Calculated properties

Task: estimate the DFT-PBEsol result for one adsorbed Hf atom on an Rh(110) substrate.
Answer: closest Rh separation at the diffusion saddle point (lowest-barrier hop) 2.38 Å, saddle-point height over the outermost atom of the clean surface, lowest-energy hopping path 1.14 Å, net Bader charge at the saddle point of the lowest-energy hopping path 1.29 e and Hirshfeld spin moment (absolute value) of the diffusing adatom at the top of the lowest hopping barrier 0.00 Bohr magnetons